DFT results

| Formula | Symmetry | Case | Theory | Density of states N(E) averaged over approximately E_F ± 0.4 eV [states/eV per atom] |
|---|---|---|---|---|
| C15 CaAl2 | Fd-3m, cubic | Sn substitutional on Al (Sn_Al), 1/16 substitution | r2SCAN meta-GGA | 0.446 |